Compound & System & Theory & Remark & Result \\
\hline
the reaction SiBr2* → SiBr* + Br* on Mo/Si-terminated tetragonal MoSi2(110) & - & harmonic transition-state theory on rev-vdW-DF2 & this method missed its lab check on barriers & lg(k$_{fwd}$/s⁻¹) at 200 °C 8.4; lg(k$_{fwd}$/s⁻¹) at 300 °C 9.2; lg(k$_{fwd}$/s⁻¹) at 400 °C 9.7; log10 of the backward rate constant in site⁻¹ s⁻¹ at 300 °C and unit coverages 8.3; log10 of the reaction probability per incident gas molecule at 300 °C 0.0 \\
(0001)-oriented wurtzite Al$_{0.67}$Sc$_{0.33}$N between shorted (110)-oriented molybdenum electrodes & 8 cation planes thick, ordered alloy with zigzag chains of the rarer cation, bcc Mo strained to fit the film, single domain, with 1/3 F added for each outermost cation at its top interface, at the bottom electrode & PBEsol with a finer k-mesh on r2SCAN+rVV10 geometries & the same calculation in r2SCAN+rVV10 missed its lab check; an interface reacted; includes any change in the interface's bonding & n-type Schottky barrier for P away from the electrode relative to P toward it -0.34 eV \\
polar Pca2₁ phase of ZrO$_2$ with 6.25 cat.% Ga and compensating vacancies on 1.56% of O sites & (001) film, -3% biaxial strain, Zr$_{30}$Ga$_2$O$_{63}$ SQS cell, homogeneous polarization switching via the tetragonal phase & HSE06 on r2SCAN+rVV10 geometries & not checked against measurements & ΔE$_{sw}$ (switching barrier) 52.6 meV per formula unit \\
ZnSe & vacancy-aluminum pair (V$_\text{Zn}$–Al$_\text{Zn}$), charge state -1, Cs symmetry & PBEsol at r2SCAN's lattice & - & average distance between the defect Al and its 4 neighbouring Se atoms in a supercell of 64 lattice sites sampled at a single k-point 2.429 Å \\
HF$_2$⁻-mediated Sn–O bond scission in the SnO$_2$ model cluster Sn(OH)$_3$-OSn(OH)$_3$ in water & extra explicit waters: 6, etchant: 1 M, path: new group binds to the metal first & ωB97M-V/SMD//B3LYP-D4 & this method missed its lab check; the metal has fewer neighbors than in many solids, so may react far more easily than its film; the metal may hold too few waters; ωB97M-V's barriers on metals are below measured ones; forms with a further bridge, which can be much lower, were left out & activation free energy at 25 °C (largest rise from the reactants or any earlier minimum) 60.1 kJ mol⁻¹; common logarithm of the transition-state theory (TST) rate per bond per second in 1 molar etchant at 25 °C 2.3 \\
layered hexagonal (held flat) AlN with Li on 16.7% of the cation sites and Ta on 16.7% of the cation sites & stress-free, one quasi-random Al32Li8Ta8N48 cell & LDA & not checked against measurements & energy above the wurtzite phase 9.5 meV per formula unit \\
fluorinated monoclinic HfO$_2$($\bar{1}$11) at a coverage of 18.3 F nm⁻² & one impact of a neutral 50 eV Ar atom, perpendicular incidence, path missing F (1.8 Å above the top) by 1.88 Å and F (1.2 Å above the top) by 1.18 Å, slab temperature 0 K, depth origin at the host's highest atom, increasing downward & r2SCAN molecular dynamics & one trajectory, not a mean & PE gain (t = 0.8 fs) -0.01 eV; PE gain (t = 5 fs) 0.11 eV; PE gain (t = 9.2 fs) 1.19 eV; PE gain (t = 13.5 fs) 6.15 eV; PE gain (t = 18.3 fs) 12.73 eV; PE gain (t = 23.7 fs) 10.33 eV \\
4H-SiC & nitrogen-sulfur pair (N$_\text{i}$–S$_\text{C}$), 4H polytype, charge 0, spin 1/2, on the hexagonal site of C, about C1 symmetry, nucleus: Si with 3 C at 1.84 to 1.88 Å, 1 S at 2.14 Å and 1 Si at 2.63 Å, with the most spin & DD-PBE0 on HSE06 geometries & this charge is never the stable one; the isotropic part lacks core polarization & isotropic hyperfine constant a(²⁹Si) -101 MHz; b(²⁹Si) (A∥ = a + 2b) -28.1 MHz \\
low quartz (SiO$_2$) & hydrogen-vacancy pair (H$_\text{i}$–V$_\text{Si}$), total magnetic moment 2 μB for q = +1 and 1 μB for q = 0 & DD-r2SCAN & one vibration describes it poorly; such values missed their lab check & dimensionless Huang–Rhys coupling constant S for the defect relaxing in charge state +1 from its charge 0 geometry 49; ħΩ (charge +1, +1/0 configuration coordinate) 56 meV; dimensionless Huang–Rhys coupling constant S for the defect relaxing in charge state 0 from its charge +1 geometry 67; ħΩ (charge 0, +1/0 configuration coordinate) 65 meV; emission FWHM at 0 K for electron capture in charge state +1 0.52 eV; spectral width of the emission at T = 0 K (h⁺ capture, initial q = 0) 0.63 eV \\
unsupported 6-cation-layer (010) slab cleaved from ferroelectric o-HfO$_2$ (Pca21) & polar axis c, 2×1 cell, bare, doped with 2 Gd for Hf and 1 O vacancy per 53 Å² cell, dopants in the second cation layer at the face with the higher vacuum level before doping & one-shot HSE06 on r2SCAN+rVV10 orbitals and geometries & not checked against measurements; the k-mesh can miss a band edge; 4f levels left out & IE on the side of the slab with the higher vacuum level before doping 8.48 eV; ionisation energy at the face with the lower vacuum level before doping 8.92 eV; electron affinity of the surface that had the higher vacuum level before doping 2.89 eV; electron affinity at the face with the lower vacuum level before doping 3.33 eV; theoretical E$_g$ (counting any surface states) 5.59 eV \\
EtSH adsorbed on amorphous Ta2O5 with 4.7 OH per nm² & not dissociated, surface concentration 0.79E14 cm-2 & r2SCAN+rVV10 & one small patch, and a learned potential made the glass; the surface is metastable, as it has a lower form & net charge of the adsorbed species by Bader partitioning 0.10 e; vacuum energy level shift on adsorption -0.28 eV \\
GaN & vacancy-oxygen pair (V$_\text{N}$–O$_\text{N}$), total magnetic moment 1 μB for q = +1 and 0 μB for q = 0 & HISS + one-dimensional multiphonon theory with HSE06 coupling & such values missed their lab check badly, and real capture can be far faster & σ$_n$(T = 300 K) for direct multiphonon capture of an electron at a defect of charge +1 1.7e-14 cm² \\
H-terminated Si(100)-(2×1) (one H per dimer atom) & Mo atom (bonded to O and 4 Cl) of intact adsorbed MoOCl4, areal coverage of 0.85 per square nanometer & r2SCAN ΔSCF on r2SCAN+rVV10 geometries & not checked against measurements; partly dissociated, with a bond stretched by over 18%; at best metastable, as a reacted form is lower; a bond of the surface opens; about the mean of a spin-split line; less sure for a transition metal in a compound & initial-state Mo 3d5/2 core-level shift vs. Mo bonded to O and 4 Cl in gas-phase MoOCl$_4$ -3.42 eV \\
reaction [CH3][N]1[SiH2]2[N]([CH3])[C]12[CH3]* → cyclo[C(CH3)(NCH3)N(CH3)SiH2]* on Ni/Si-terminated NiSi(010) (axes b < a < c) & - & harmonic transition-state theory on optB88-vdW//rev-vdW-DF2 & the same calculation in rev-vdW-DF2 missed its lab check on barriers; a bond is so stretched that an adsorbate may be little more than its pieces; further bonds break past the saddle & lg(k$_{fwd}$/s⁻¹) at 200 °C 7.1; lg(k$_{fwd}$/s⁻¹) at 300 °C 8.3; lg(k$_{fwd}$/s⁻¹) at 400 °C 9.1 \\
a shorted capacitor of polar (Pca21) Hf0.5Zr0.5O2 (111) between Ru(0001) electrodes & 6 cation planes thick, ordered alloy, hcp Ru strained to fit the film, abrupt single-domain model, polarization counted from cubic fluorite, with Ge in place of all the outermost cations at its top interface, polarized toward the top interface, at the interface that the polarization points away from & r2SCAN+rVV10 & not checked against measurements; the film became distorted at an interface & N$_{contacts}$/A for O(film)–Ru(electrode) 11.0 per nm²; length of the shortest contact between oxygen in the film and ruthenium in the electrode 1.98 Å; average O(film)–Ru(electrode) bond length 2.18 Å; N$_{contacts}$/A for Zr(film)–Ru(electrode) 17.7 per nm²; length of the shortest contact between zirconium in the film and ruthenium in the electrode 2.97 Å; average Zr(film)–Ru(electrode) bond length 3.45 Å \\
indium-doped TiO$_2$ anatase with interstitial lithium (1 In in place of Ti and 1 Li_int in 16 formula units) & lowest-energy configuration found, zero stress, space group Pm, axes of the ideal anatase cell with a ≤ b & r2SCAN+rVV10 & not checked against measurements; functionals give different space groups & lattice constant a 3.800 Å; b-axis length 3.815 Å; c 9.573 Å; cell volume per formula unit 34.70 Å3 \\
clean Ir(111) surface & Mo atom (in Cl3Mo; bonded to 3 Cl, and to 3 Ir of the surface) of the adsorbed product of the step MoCl4* → MoCl3* + Cl* (earlier: MoCl5 dissociates at its bond to Cl), areal coverage of 0.98 per square nanometer & PBEsol ΔSCF on r2SCAN+rVV10 geometries & not checked against measurements; the product may have lower forms; less sure for a transition metal in a compound & vacuum-referenced Mo 3d5/2 binding-energy shift from Mo bonded to 6 C in gas-phase molybdenum hexacarbonyl (using the adsorbate-free surface's work function) -0.58 eV \\
clean Ru(0001) surface & band of the C-C stretch of CH3 bonded to C (2 modes per cell) at the reacting site after the step ZnEt2 → ZnEt* + Et*, 1.0 nm² per periodic cell & rev-vdW-DF2 & not checked against measurements; the product may have lower forms & per-cell infrared absorption intensity for light polarized normal to the surface 2.9 km/mol \\
GaAs & gallium self-interstitial (Ga$_\text{i}$), ground-state configuration in each charge state & r2SCAN & - & Ω$_{rel}$ for q = +1 with E$_F$ at the valence-band maximum 21.0 Å3; relaxation volume (charge state +1, electron reservoir at the CBM) 38.7 Å3; strain derivative of the defect formation energy, dE_f/dε, for biaxial tension in the (001) plane, q = +1, E$_F$ at the VBM -109 meV/%; strain coefficient of the formation energy for uniaxial stress along [110], tension positive, charge state q = +1, E$_F$ = VBM -53 meV/% \\
β-ZrF$_4$(100) decorated with a single ZrF$_4$ unit & reaction ZrBr4* → ZrBr4(g) at the added Zr atom (originally bonded to 6 F), 1.54 nm² slab cell & rev-vdW-DF2//r2SCAN+rVV10 & not checked against measurements; a state may be metastable & E$_{des}$(etch product) 0.96 eV \\
atomic H adsorbed on Al-terminated Al3Ta(110) precovered with 17.2 Al per nm² & 1.4 nm² cell & rev-vdW-DF2 & this method missed its lab check on clean surfaces & E$_f$ [reference species: H$_2$(g)] 0.01 eV; change in adsorption energy relative to the clean surface (positive = weaker binding) -0.05 eV \\
pristine In$_{0.5}$Ga$_{0.5}$As (110) facet & Cl atom (bonded to Mo) of intact adsorbed MoO2Cl2, areal coverage of 0.69 per square nanometer & r2SCAN on r2SCAN+rVV10 geometries & the alloy is an ordered stand-in & ground-state Bader charge of Cl -0.47 e \\
near-interface V_O–H defect in the Al$_2$O$_3$/GaN(0001) stack & 1.1 Å from the N-face GaN (000$\bar{1}$) interface (interface 2) into the amorphous Al$_2$O$_3$ & r2SCAN & one site in one model; the defect moves or rebonds away from this site; a lower structure may be missing; the passivant doesn't stay bonded at the defect; its depth differs with its charge; not checked against measurements & passivation energy referenced to molecular H$_2$ (negative = exothermic, E$_F$ at mid-gap of GaN) 0.78 eV \\
solid V(C16H22Si2) (C16H22Si2 has SMILES C[Si](C)(c1ccccc1)[Si](C)(C)c1ccccc1) & molecular crystal, SG Pnma, 4 f.u./primitive cell & r2SCAN+rVV10//rev-vdW-DF2 & the same calculation in rev-vdW-DF2 missed its lab check on differences between like compounds & sublimation energy excluding zero-point and thermal contributions 130.6 kJ mol⁻¹; approximate solid-to-gas enthalpy change at 298 K (static energy change − 2RT) 125.6 kJ mol⁻¹ \\